DFT results

Cmcm ZrSi2(010) on Pm-3m TmAu(110), fit 2 by r2SCAN+rVV10 => work of separation 3.11 J/m², shortest nearest-neighbor distance across the interface 2.63 Å, contact potential difference Φ(ZrSi2) − Φ(TmAu) 1.71 eV
R-3m KDyS2(10-14) on P4mm BaTiO3(110), fit 2 by r2SCAN+rVV10 => work of separation 1.03 J/m², shortest nearest-neighbor distance across the interface 2.20 Å, interface dipole potential 0.657 eV
Cmcm ZrSi2(010) contact to C2/m As2Te3(201) by r2SCAN+rVV10 with HSE06 band edges (remark: this method failed a lab check: a barrier's change between two metals on one substrate) => n-SBH 0.296 eV, p-SBH 0.369 eV
Ba3Lu4O9 (R32) by DFT (r2SCAN) => bulk elastic modulus 118 GPa
Cmcm ZrSi2(010) contact to P-1 CaGe2O5(010) by r2SCAN+rVV10 with HSE06 band edges (remark: this method failed a lab check: a barrier's change between two metals on one substrate) => n-SBH 0.406 eV, p-SBH 4.26 eV
Pm-3n V3Sb(111) contact to P-3m1 Hf2N2S(0001) by r2SCAN+rVV10 with HSE06 band edges (remark: this method failed a lab check: a barrier's change between two metals on one substrate) => n-SBH 0.138 eV, p-SBH 1.61 eV
R-3m MgAl2Se4(0001)/I-42d CuInS2(101) by r2SCAN+rVV10 => work of separation 0.197 J/m², shortest nearest-neighbor distance across the interface 3.39 Å, interface dipole potential -0.0909 eV
I41/amd TiO2(112)/Pm-3m TlCl(100) by r2SCAN+rVV10 => work of separation 0.237 J/m², shortest nearest-neighbor distance across the interface 3.05 Å, interface dipole potential 0.483 eV
P-3m1 La2O2Se(01-11)/Pm-3m BaSnO3(110) heterostructure, coincidence cell 2 by r2SCAN+rVV10 with HSE06 band edges => valence-band offset (La2O2Se minus BaSnO3) 2.42 eV, conduction-band offset (La2O2Se minus BaSnO3) 3.10 eV
Al0.6Hf0.4O1.7 gate dielectric on 4H-SiC by DFT (r2SCAN) (remark: a learned potential made the glass) => insulator density 5.74 g/cm3, ion-clamped dielectric constant of the insulator 3.25
ScO2 (C2/m) by DFT (r2SCAN) => bulk elastic modulus 191 GPa
P6/mmm VB2(10-11) on Pnma GeSe(100) by r2SCAN+rVV10 (remark: this method failed a lab check: work of separation) => work of separation 0.901 J/m²